First-principles data

crystal & symmetry & system & functional & remark & result \\
\hline
AgC4N3 & Ima2 & Rh substituting for Ag, 16.7% Rh & rVV10 & doubtful: the cell isn't fully relaxed & net magnetic moment of the simulation cell (spin only) 2 μB; max. atomic spin moment ms 1.369 μB \\
orthorhombic AgBiSF₂ & Cmcm, no. 63 & (100) face, film 5.7 angstroms in thickness & DFT-r2SCAN & - & valence band maximum below the vacuum level 6.49 eV \\